Formula, Symmetry, System, Theory, Remark, Calculated band gap [eV], experiment
ordered Sb₂Se₁.₅Te₁.₅, "C2/m, no. 12", -, HSE06 hybrid DFT, "doubtful: the step to a band edge, which was taken from another method's bands, may not hold here", 0.00, Sb2Se1.5Te1.5 (alloy): optical gap = 0.09 eV (optical properties)
CuYOS(112̄0), "R3m, no. 160", 7.6 Å slab, HSEsol, -, 2.83, -